According to r2SCAN meta-GGA, intermetallic NbCo5Al4 in P4/mmm has a magnetic moment of 0.00 μB per atom.

According to r²SCAN+U shifted to the HSE06 gap, the lithium lead nickel oxide Li2PbNiO4 in Imma has a computed absorption onset relative to the band gap of 1.09 eV, a direct absorption onset at α = 10 μm⁻¹ of 3.90 eV, a linear absorption coefficient (direct transitions, 589 nm) of 0.00 per μm and an ideal solar cell efficiency η (thickness L = 0.5 μm, direct absorption) of 2.0 %.

According to r2SCAN meta-GGA, intermetallic Y4NiIr2 in R-3m has an average Y Bader charge of 1.56 e, an average Ni Bader charge of -1.07 e and an average Ir Bader charge of -2.58 e.

At the r2SCAN meta-GGA level, MgZrRhZn in F-43m shows a CIELAB lightness L* of 75, a CIELAB a* of -3, a CIELAB yellow-blue coordinate b* of -6 and a metric chroma C*ab of 7.

At the r²SCAN+U level, CrVO4-type vanadium(III) phosphate in Cmcm shows a hull distance of 0.0 meV per atom and a theoretical density of 3.75 g/cm^3.

According to r²SCAN+rVV10, the 119Sn Mössbauer effect in lithium tin trichloride in R3c has a Sn isomer shift relative to CaSnO3 or SnO2 of 3.90 mm/s, a quadrupolar splitting for Sn of 1.04 mm/s, an EFG tensor eigenvalue Vzz for Sn of -12.5 ×10²¹ V/m² and an asymmetry parameter of the electric field gradient at Sn of 0.00.

According to r2SCAN meta-GGA, the yttrium gold carbide Y4AuC2 in Cmcm has a largest local spin moment inside an integration sphere of 0.11 μ_B.

According to r2SCAN meta-GGA, intermetallic CaNi4Ag in F-43m has an average volume per atom of 13.9 A^3/atom.

At the r²SCAN+rVV10 level, the potassium plutonium aluminum antimonide K2PuAl2Sb4 in C2/m shows a formation energy per atom of -0.55 eV atom⁻¹.

At the r2SCAN meta-GGA level, intermetallic IrZn in C2/m shows an average volume per atom of 13.9 A^3/atom.

At the r2SCAN meta-GGA level, intermetallic Pt3Cd2Ga in R-3m shows an imaginary part of the interband dielectric function at 3 eV of 11 and an imaginary part of the interband dielectric function at 5 eV of 6.8.

At the r²SCAN with spin–orbit coupling level, Ba3ZnTiWO9 in P63mc shows a spin splitting ΔEVB of 0.00 meV and a conduction-band spin splitting of 0.00 meV.